DFT results

| compound | symmetry | case | method | result |
|---|---|---|---|---|
| NiCaGe2 | Cmcm | - | DFT-PBEsol | electronic density of states near the Fermi level (within about 0.2 eV) 0.441 states/eV per atom; Hill shear modulus 40.22 GPa; Young's modulus (Voigt–Reuss–Hill average) 104.3 GPa; Hill-averaged Poisson ratio 0.297; longitudinal sound velocity vl (polycrystalline) 4.960 km/s; polycrystalline shear wave velocity 2.666 km/s |
| WZrS3Se | Pm | under uniaxial strain of +1.5% in the [001] direction | r²SCAN+rVV10 | electronic density of states near the Fermi level (within about 0.2 eV) 0.561 states/eV per atom; elastic strain energy 2.094 meV per atom; σ_uniaxial (tensile > 0) 2.150 GPa |
| CuW2 | P63/mmc | - | optPBE-vdW | electronic density of states near the Fermi level (within about 0.2 eV) 0.618 states/eV per atom |
| CuCoAgTi | Pmmm | at the lattice parameters of TiRhCoCu | MS2 | electronic density of states near the Fermi level (within about 0.2 eV) 0.904 states/eV per atom; mean Fermi speed 2.252 10⁵ m/s; spin polarization ratio near the Fermi energy 24.45 %; highest spin magnetic moment among all atomic sites 0.979 μ_B |